First-principles data

When Cd on Ga's site in zinc-blende GaAs in F-43m (charge -1, atom: Ga with 4 As at 2.41 to 2.47 Å, 4.0 Å from the defect) is calculated with PBEsol ΔSCF on r2SCAN geometries (remark: such values missed their lab check, which had only other elements; one k-point can split like atoms by about 0.3 eV), the Ga 2p core-level shift relative to the perfect crystal is -0.26 eV. We ran r2SCAN ΔSCF on a Ga atom (with a share of the trapped electrons; neighbours O at 1.86, 1.88 and 1.90 Å; nearest metal In at 2.50 Å; 2.56 Å from the defect) at interstitial H (charge -1; as a hydroxyl; nearest metals Ga at 2.3 Å, Ga at 2.4 Å, Ga at 2.6 Å, Ga at 3.0 Å and In at 3.3 Å) in amorphous In-Ga oxide (In:Ga = 1:2) (remark: not checked against measurements; a learned potential made the glass; metals trap two of the electrons, and in HSE06 such forms are almost never as stable as charge +1; without the cell's charged background, about 0.2 eV higher per unit of positive charge) and found that its ΔE_B(Ga 2p) with respect to the pristine-film Ga average is -0.20 eV. When N_{P}–V_{P} in 3C-GaP (charge -1, atom: Ga with 1 N at 2.08 Å, 2 P at 2.44 to 2.60 Å and 1 Ga at 2.84 Å, 2.1 Å from the defect) is calculated with HSE06 ΔSCF on r2SCAN geometries (remark: such values missed their lab check, which had only other elements; one k-point can split like atoms by about 0.3 eV), the Ga 2p core-level shift relative to the perfect crystal is -0.42 eV. We ran r2SCAN ΔSCF on a Ga atom (neighbours O at 1.79, 1.81 and 1.86 Å; H at 1.71 Å; nearest metal Zn at 3.05 Å; 1.71 Å from the defect) at an O vacancy holding one H (charge +1; as H on metal; the missing O was bonded to 1 In, 1 Ga and 1 Zn; nearest metals Ga at 1.9 Å, In at 2.1 Å, Zn at 2.2 Å, Ga at 3.5 Å and Zn at 3.6 Å) in amorphous InGaZnO_x (In/Ga/Zn molar ratio 1/4/1) (remark: not checked against measurements; a learned potential made the glass; without the cell's charged background, about 0.2 eV higher per unit of positive charge) and found that its ΔE_B(Ga 2p) with respect to the pristine-film Ga average is 0.08 eV. We ran HSE06 ΔSCF on a Ga atom (bonded to 3 N at 1.87 to 1.89 Å and 1 H at 1.91 Å; bonded to the added H; 3.5 Å into the Al0.25Ga0.75N from the interface at the N face (000-1) of Al0.25Ga0.75N) at interstitial H (charge +1; 5.4 Å into the Al0.25Ga0.75N from the interface at the N face (000-1) of Al0.25Ga0.75N) in a stack of Al2O3 on Al0.25Ga0.75N(0001) (remark: atoms' shifts narrowly missed their lab check; one small model of the interface; the glass has partly ordered) and found that its Ga 2p BE shift (reference: mean line position inside defect-free Al₀.₂₅Ga₀.₇₅N) is 1.41 eV. When a Ga atom (neighbours O at 1.86, 1.87, 1.88, 2.09 and 2.15 Å; nearest metal Zn at 2.90 Å; 2.61 Å from the defect) at interstitial H (charge +1; as a hydroxyl; nearest metals Ga at 2.4 Å, Zn at 2.6 Å, Zn at 2.6 Å, Ga at 2.6 Å and Zn at 2.7 Å) in amorphous oxide of Ga and Zn in the atomic ratio 1:1 is calculated with LAK ΔSCF on r2SCAN geometries (remark: not checked against measurements; a learned potential made the glass; without the cell's charged background, about 0.2 eV higher per unit of positive charge), the ΔE_B(Ga 2p) with respect to the pristine-film Ga average is 0.59 eV. When a Ga atom (bonded to 3 N at 1.99 to 2.02 Å; 0.0 Å from the defect's centre; 0.6 Å into the GaN from the interface) at a Ga dangling bond (backed by three N) (charge 0; spin moment 1 μB; 0.6 Å into the GaN from the interface) in a stack of SiO₂ layer on the (11̄00) surface of GaN is calculated with r2SCAN ΔSCF on HSE06 geometries (remark: atoms' shifts narrowly missed their lab check; one small model of the interface; the mean of any spin-split line), the Ga 2p core-level shift (CLS) referenced to the same atom in the defect-free cell is 0.12 eV. We ran r2SCAN ΔSCF on a Ga atom (with a share of the trapped electrons; neighbours O at 1.90, 1.91 and 1.96 Å; nearest metal Zn at 2.43 Å; 1.75 Å from the defect) at an O vacancy with one H 3.9 Å away (charge -1; as H on metal; the missing O was bonded to 2 Ga and 1 Zn; the metals nearest to the vacant site are Zn at 1.2 Å, Ga at 1.8 Å, Ga at 2.2 Å, Zn at 3.1 Å and Zn at 3.6 Å) in amorphous InGaZnO_x (In/Ga/Zn molar ratio 1/3/2) (remark: not checked against measurements; a learned potential made the glass; metals trap two of the electrons, and in HSE06 such forms are almost never as stable as charge +1; includes a lasting rearrangement of the glass; without the cell's charged background, about 0.2 eV higher per unit of positive charge) and found that its ΔE_B(Ga 2p) with respect to the pristine-film Ga average is -0.45 eV. When a Ga atom (with a share of the trapped electrons; neighbours O at 1.87, 1.92 and 1.93 Å; nearest metal Ga at 2.52 Å; 1.55 Å from the defect) at an O vacancy (charge 0; the missing O was bonded to 2 Ga and 1 Zn; nearest metals Ga at 1.5 Å, Ga at 1.6 Å, Zn at 2.4 Å, Zn at 3.1 Å and Ga at 3.2 Å) in amorphous Ga-Zn oxide (Ga:Zn = 2:1) is calculated with r2SCAN ΔSCF (remark: not checked against measurements; a learned potential made the glass), the ΔE_B(Ga 2p) with respect to the pristine-film Ga average is -0.52 eV. We ran LAK ΔSCF on r2SCAN geometries on a Ga atom (with a share of the trapped electrons; neighbours O at 1.87, 1.88 and 1.91 Å; nearest metal Ga at 2.70 Å; 1.58 Å from the defect) at an O vacancy (charge 0; the missing O was bonded to 1 In and 2 Ga; nearest metals Ga at 1.5 Å, Ga at 1.6 Å, In at 2.3 Å, Zn at 2.9 Å and Zn at 2.9 Å) in amorphous InGaZnO_x (In/Ga/Zn molar ratio 1/2/1) (remark: not checked against measurements; a learned potential made the glass) and found that its ΔE_B(Ga 2p) with respect to the pristine-film Ga average is -0.69 eV. When a Ga atom (bonded to 3 O at 1.92 to 1.99 Å and 1 Hf at 3.13 Å; 1.5 Å from the defect's centre; 0.5 Å into the amorphous InGaZn4O7 from the interface) at an O vacancy (charge 0; 0.6 Å into the amorphous InGaZn4O7 from the interface) in a stack of amorphous HfO₂ film on amorphous InGaZn₄O₇ is calculated with HSE06 ΔSCF (remark: atoms' shifts narrowly missed their lab check; one small model of the interface), the Ga 2p core-level shift (CLS) referenced to the same atom in the defect-free cell is -0.79 eV. When a Ga atom (bonded to 3 N at 1.86 to 1.87 Å; 2.4 Å from the defect's centre; 0.8 Å into the GaN from the interface at the Ga face (0001) of GaN) at an N vacancy (charge +3; 1.6 Å into the GaN from the interface at the Ga face (0001) of GaN) in a stack of epitaxial Al₀.₂₅Ga₀.₇₅N on GaN(0001) with no misfit strain relaxation is calculated with PBEsol ΔSCF on HSE06 geometries (remark: atoms' shifts narrowly missed their lab check; one small model of the interface; the alloy is an ordered stand-in; a final state kept from drawing electrons into an empty level), the Ga 2p core-level shift (CLS) referenced to the same atom in the defect-free cell is 1.70 eV, the Ga 2p core-level shift in the initial-state approximation, with respect to the same atom in the absence of the defect is 1.94 eV and the final-state (screening) contribution to the Ga 2p binding energy shift relative to the same atom in the defect-free structure is -0.24 eV.